Computed values

MoSiB (Cmcm, orthorhombic)
functional: GGA-PBE
ρ_calc: 6.74 g/cm³
cohesive energy: 6.02 eV per atom
density of states at the Fermi level: 0.45 per eV per atom

KPbBiF6 (Cmcm)
functional: r²SCANh
calculated band gap Eg: 5.48 eV

CsKTl₂Cl₄ (I4mm, tetragonal)
functional: r²SCAN+rVV10
ρ_calc: 5.11 g/cm³
energy relative to competing phases: 34 meV atom⁻¹
cohesive energy: 3.19 eV per atom

Hf₂PdBi₂ (I4/mmm, tetragonal), (001) surface
functional: PET-MAD, on a structure that it relaxed and DFT didn't
H adsorption energy from a machine-learned potential (structure relaxed with the same potential): 0.48 eV
adsorption energy E_ads of CO (structure optimized and energy computed with a machine-learning interatomic potential): -0.18 eV
MLP-predicted Ead of H minus that of CO on the MLP-relaxed structure: 0.66 eV